Simulation summary

RPBE//r²SCAN+rVV10 predicts that the reaction Br(g) → Br(surface) on Br/Ru(10-10) with 6.5 Br atoms nm⁻² adsorbed on the originally clean surface (0.92 nm^2 surface supercell) (remark: r2SCAN+rVV10 missed its lab check; r2SCAN+rVV10's magnetism here may be an artefact) has a mean reaction energy (from zero up to this coverage) of -2.85 eV.

rev-vdW-DF2 gives the reaction Mo(C6H6)2* → Mo(cyclo[CCHCHCHCHCH])(C6H6)* + H* on Mo(321) precovered with 10.8 H per nm² (cell cross-section 1.67 nm^2) (remark: this method missed its lab check on clean surfaces' barriers; an adsorbate's ring lies on the surface, and has nearly left its metal) an activation barrier from the adsorbed reactant of 0.57 eV.